* hydrogen interstitial close to the amorphous Al2O3/amorphous InGaZnO4 interface, d = 5.2 Å from interface 2 into a-Al2O3, bonding: 1 O (q = +1), 3 Al (q = -1): HISS (remark: one site in one model; one charge is only metastable; its depth differs with its charge; the same calculation in HSE06 missed its lab check) transition level above valence band of amorphous InGaZnO4 (+1/-1) 4.51 eV
* V_O + 2 N (replacing 2 O beside the vacancy) near the a-InGaZnO4/a-SiO2 interface (model no. 2), depth in a-SiO2 = 0.4 Å, relative to interface 1: HISS (remark: one site in one model; one charge is only metastable; includes a wider rearrangement of the stack; the same calculation in HSE06 missed its lab check) transition level above valence band of amorphous InGaZnO4 (0/-1) 5.40 eV, transition level above valence band of amorphous InGaZnO4 (0/-2) 4.45 eV